Calculated properties

formula & system & theory & remark & result \\
\hline
gaseous GeH2Me2 & name: dimethylgermane & PBE0-D3(BJ)//ωB97X-D3(BJ) & not checked against measurements & vertical IP 10.54 eV; adiabatic ionisation potential (AIP) 9.52 eV \\
gaseous AlF(OH) & name: fluoro(hydroxo)aluminium & PBE0-D3(BJ)//ωB97X-D3(BJ) & not checked against measurements & vertical IP 8.96 eV; adiabatic ionisation potential (AIP) 8.06 eV; vertical EA 1.33 eV; adiabatic EA 1.58 eV; anion vertical electron detachment energy (VEDE) 1.87 eV \\
gaseous HfMe3 & name: trimethylhafnium & ωB97M-V//ωB97X-D3(BJ) & not checked against measurements & vertical IP 6.52 eV; adiabatic ionisation potential (AIP) 6.19 eV; vertical EA 0.32 eV; adiabatic EA 0.42 eV; anion vertical electron detachment energy (VEDE) 0.43 eV \\
gaseous SiMe3 & name: trimethylsilyl radical & B2GP-PLYP-D3(BJ)//ωB97X-D3(BJ) & not checked against measurements & vertical IP 7.23 eV; adiabatic ionisation potential (AIP) 6.16 eV; vertical EA 0.21 eV; anion vertical electron detachment energy (VEDE) 1.32 eV \\
gaseous Fe(allyl) & name: (allyl)iron & B2GP-PLYP-D3(BJ)//ωB97X-D3(BJ) & not checked against measurements; a ground state's spin is unsure & vertical IP 6.68 eV; adiabatic ionisation potential (AIP) 6.49 eV; vertical EA 0.64 eV \\
gaseous MoO2(NEtMe) & name: (ethylmethylamido)dioxomolybdenum & PBE0-D3(BJ)//ωB97X-D3(BJ) & not checked against measurements & vertical IP 8.27 eV; adiabatic ionisation potential (AIP) 7.90 eV; vertical EA 1.27 eV; adiabatic EA 1.41 eV; anion vertical electron detachment energy (VEDE) 1.45 eV \\
gaseous Se(SMe)2 & name: bis(methanethiolato)selenium & ωB97M-V//ωB97X-D3(BJ) & not checked against measurements & vertical IP 8.61 eV; adiabatic ionisation potential (AIP) 8.05 eV; adiabatic EA 0.71 eV; anion vertical electron detachment energy (VEDE) 2.06 eV \\
gaseous SnBrI2 & name: bromodiiodotin & PBE0-D3(BJ)//ωB97X-D3(BJ) & not checked against measurements & vertical IP 8.43 eV; adiabatic ionisation potential (AIP) 7.88 eV; adiabatic EA 3.83 eV \\
gaseous Pt(CO)3(PH3) & name: tricarbonyl(phosphine)platinum & ωB97M-V//ωB97X-D3(BJ) & not checked against measurements & vertical IP 8.42 eV; adiabatic ionisation potential (AIP) 7.68 eV; adiabatic electron affinity (anion is a weakly bound complex of fragments) 0.65 eV; vertical detachment energy (VDE) of the anion as a loosely bound fragment complex 1.33 eV \\
gaseous 4-NCC6H4NH2 & name: 4-aminobenzonitrile & PBE0-D3(BJ)//ωB97X-D3(BJ) & - & vertical IP 8.28 eV; adiabatic ionisation potential (AIP) 8.04 eV \\
gaseous Si(SiMe3)F3 & name: trifluoro(trimethylsilyl)silane & B2GP-PLYP-D3(BJ)//ωB97X-D3(BJ) & - & vertical IP 10.50 eV; adiabatic ionisation potential (AIP) 9.38 eV \\
gaseous RhH(OAc)2 & name: bis(acetato)hydridorhodium & B2GP-PLYP-D3(BJ)//ωB97X-D3(BJ) & not checked against measurements & vertical IP 9.12 eV; adiabatic ionisation potential (AIP) 8.83 eV; vertical EA 0.06 eV; adiabatic EA 1.58 eV; anion vertical electron detachment energy (VEDE) 3.48 eV \\
gaseous AlCl(AsH3) & name: (arsine)chloroaluminium & B2GP-PLYP-D3(BJ)//ωB97X-D3(BJ) & not checked against measurements & vertical IP 8.40 eV; adiabatic ionisation potential (AIP) 7.59 eV; adiabatic EA 0.18 eV; anion vertical electron detachment energy (VEDE) 0.48 eV \\
gaseous InH2I & name: dihydridoiodoindium & B2GP-PLYP-D3(BJ)//ωB97X-D3(BJ) & not checked against measurements & vertical IP 9.35 eV; adiabatic ionisation potential (AIP) 8.91 eV; adiabatic EA 1.14 eV \\
gaseous AlH2(OH2) & name: aquadihydridoaluminium & r2SCAN-D4//ωB97X-D3(BJ) & not checked against measurements & vertical IP 6.87 eV; adiabatic ionisation potential (AIP) 5.75 eV; adiabatic electron affinity (anion is a weakly bound complex of fragments) 0.77 eV; vertical detachment energy (VDE) of the anion as a loosely bound fragment complex 1.73 eV \\
gaseous Sn(NH2)2 & name: diamidotin & CCSD(T)//ωB97X-D3(BJ) & not checked against measurements & vertical IP 8.92 eV; adiabatic ionisation potential (AIP) 8.53 eV; adiabatic EA 0.11 eV; anion vertical electron detachment energy (VEDE) 0.57 eV \\
gaseous Ir(Me-amd)(C2H4)2 & name: (N,N'-dimethylacetamidinato)bis(ethylene)iridium & B2GP-PLYP-D3(BJ)//ωB97X-D3(BJ) & not checked against measurements & vertical IP 7.10 eV; adiabatic ionisation potential (AIP) 6.85 eV; adiabatic EA -0.23 eV; anion vertical electron detachment energy (VEDE) 2.03 eV \\
gaseous Si(O)MeF & name: fluoro(methyl)oxosilicon & r2SCAN-D4//ωB97X-D3(BJ) & not checked against measurements & vertical IP 10.87 eV; adiabatic ionisation potential (AIP) 10.34 eV; adiabatic EA 0.90 eV; anion vertical electron detachment energy (VEDE) 1.88 eV \\
gaseous Sb(SiMe3)2 & name: bis(trimethylsilyl)antimony & ωB97M-V//ωB97X-D3(BJ) & not checked against measurements & vertical IP 7.41 eV; vertical EA 1.54 eV; adiabatic EA 1.74 eV; anion vertical electron detachment energy (VEDE) 1.91 eV \\
gaseous Ni(OH)2 & name: dihydroxonickel & CCSD(T)//ωB97X-D3(BJ) & not checked against measurements & vertical IP 10.71 eV; adiabatic ionisation potential (AIP) 10.38 eV; vertical EA 1.56 eV; adiabatic EA 1.76 eV; anion vertical electron detachment energy (VEDE) 2.00 eV \\
gaseous Mn(OH)(CO)3 & name: tricarbonyl(hydroxo)manganese & B2GP-PLYP-D3(BJ)//ωB97X-D3(BJ) & not checked against measurements; the double hybrid and the other functionals disagree & vertical IP 9.57 eV \\
gaseous Ni(MeCp) & name: (methylcyclopentadienyl)nickel & ωB97M-V//ωB97X-D3(BJ) & - & vertical IP 6.68 eV \\
gaseous Ni(CO)2(PF3) & name: dicarbonyl(trifluorophosphine)nickel & B2GP-PLYP-D3(BJ)//ωB97X-D3(BJ) & not checked against measurements; the double hybrid and the other functionals disagree & vertical IP 10.05 eV; adiabatic ionisation potential (AIP) 9.49 eV \\
gaseous AsH2(NMe2) & name: (dimethylamino)arsine & CCSD(T)//ωB97X-D3(BJ) & not checked against measurements & vertical IP 8.64 eV; adiabatic ionisation potential (AIP) 7.84 eV \\
gaseous BH2(NMe2) & name: (dimethylamino)borane & r2SCAN-D4//ωB97X-D3(BJ) & this method's mean absolute error is over its lab check's limit & vertical IP 9.42 eV \\
gaseous Zn(OiPr)2 & name: diisopropoxozinc & ωB97M-V//ωB97X-D3(BJ) & not checked against measurements & vertical IP 9.47 eV; adiabatic ionisation potential (AIP) 9.03 eV; adiabatic EA 0.42 eV; anion vertical electron detachment energy (VEDE) 1.75 eV \\
gaseous FeO(OH)2 & name: dihydroxooxoiron & B2GP-PLYP-D3(BJ)//ωB97X-D3(BJ) & not checked against measurements; spin-contaminated & vertical IP 10.09 eV; vertical EA 2.73 eV \\
gaseous Cu(NH3) & name: amminecopper & CCSD(T)//ωB97X-D3(BJ) & not checked against measurements & vertical IP 5.82 eV; adiabatic ionisation potential (AIP) 5.71 eV; vertical EA 0.47 eV \\
gaseous AsH(tBu) & name: (tert-butyl)hydridoarsenic & ωB97M-V//ωB97X-D3(BJ) & not checked against measurements & vertical IP 8.23 eV; ionization energy (adiabatic, cation rearranged) 7.63 eV; vertical EA 1.00 eV; adiabatic EA 1.08 eV; anion vertical electron detachment energy (VEDE) 1.09 eV \\
gaseous MoO2Et & name: ethyldioxomolybdenum & B2GP-PLYP-D3(BJ)//ωB97X-D3(BJ) & not checked against measurements & vertical IP 8.05 eV; adiabatic ionisation potential (AIP) 7.99 eV; vertical EA 1.14 eV; adiabatic electron affinity (anion optimises to a rearranged structure) 2.70 eV; VDE of the anion after isomerisation 3.32 eV \\
gaseous BH(OH2) & name: aquahydridoboron & PBE0-D3(BJ)//ωB97X-D3(BJ) & not checked against measurements; a structure keeps a stray imaginary mode; the neutral has a lower form & vertical IP 6.98 eV; adiabatic ionisation potential (AIP) 6.44 eV \\
gaseous Nb(NtBu)(NEt2) & name: (tert-butylimido)(diethylamido)niobium & r2SCAN-D4//ωB97X-D3(BJ) & not checked against measurements; a ground state's spin is unsure & vertical IP 6.12 eV; ionization energy (adiabatic, cation rearranged) 5.26 eV; vertical EA 0.46 eV; adiabatic EA 0.63 eV; anion vertical electron detachment energy (VEDE) 0.71 eV \\